[r2SCAN meta-GGA] tetragonal NbZrN(100) (P4/nmm, tetragonal), 8.2 Å thick: mean distance to the closest neighbouring atom = 2.154 Å, z_max − z_min of the slab's atomic positions = 6.788 Å, separation of the closest pair of atoms = 2.028 Å
[GGA-PBEsol] tetragonal RhU2C2(001) (I4/mmm, tetragonal), 18.5 Å thick: mean distance to the closest neighbouring atom = 2.202 Å, z_max − z_min of the slab's atomic positions = 16.61 Å, separation of the closest pair of atoms = 2.111 Å
[r2SCAN meta-GGA] ScNiGa2 (Cmcm), (010) surface, 9.5 Å film: mean distance to the closest neighbouring atom = 2.500 Å, z_max − z_min of the slab's atomic positions = 7.620 Å, separation of the closest pair of atoms = 2.436 Å
[r2SCAN meta-GGA] tetragonal Ga4RhSc5(101) (P4/mmm, tetragonal), 12.9 Å thick: mean distance to the closest neighbouring atom = 2.784 Å, z_max − z_min of the slab's atomic positions = 12.39 Å, separation of the closest pair of atoms = 2.499 Å
[r2SCAN meta-GGA] rhombohedral AgPdPt2Mg4(11-20) (R-3m, rhombohedral), 6.7 Å thick: mean distance to the closest neighbouring atom = 2.679 Å, z_max − z_min of the slab's atomic positions = 4.726 Å, separation of the closest pair of atoms = 2.599 Å
[r2SCAN meta-GGA] tetragonal ZnIrMg(110) (I4mm, tetragonal), 17.8 Å thick: mean distance to the closest neighbouring atom = 2.589 Å, z_max − z_min of the slab's atomic positions = 15.98 Å, separation of the closest pair of atoms = 2.462 Å
[r2SCAN meta-GGA] Ta2VMo3 (P4/mmm), (101) surface, 11.9 Å film: mean distance to the closest neighbouring atom = 2.640 Å, z_max − z_min of the slab's atomic positions = 10.68 Å, separation of the closest pair of atoms = 2.468 Å
[r²SCAN+rVV10] rhombohedral PtSe2 (R-3m, rhombohedral), 2D sheet, 1-layer slab: mean distance to the closest neighbouring atom = 2.506 Å, out-of-plane distance between the outermost atoms = 2.650 Å, lattice parameter along the a axis = 3.684 Å
[r2SCAN meta-GGA] monoclinic Nb8TaTi2(001) (C2/m, monoclinic), 12.3 Å thick: mean distance to the closest neighbouring atom = 2.700 Å, z_max − z_min of the slab's atomic positions = 11.18 Å, separation of the closest pair of atoms = 2.622 Å
[r2SCAN meta-GGA] tetragonal RhLaBa2(100) (P4/nmm, tetragonal), 12.3 Å thick: mean distance to the closest neighbouring atom = 3.148 Å, z_max − z_min of the slab's atomic positions = 10.97 Å, separation of the closest pair of atoms = 2.668 Å
[r2SCAN meta-GGA] monoclinic ordered Ba0.5Ca0.5CO3(010) (P2_1/m, monoclinic), 7.8 Å thick: mean distance to the closest neighbouring atom = 1.520 Å, z_max − z_min of the slab's atomic positions = 6.864 Å, separation of the closest pair of atoms = 1.273 Å
[r2SCAN meta-GGA] monoclinic Au3Pd7(110) (C2/m, monoclinic), 7.6 Å thick: mean distance to the closest neighbouring atom = 2.730 Å, z_max − z_min of the slab's atomic positions = 6.619 Å, separation of the closest pair of atoms = 2.716 Å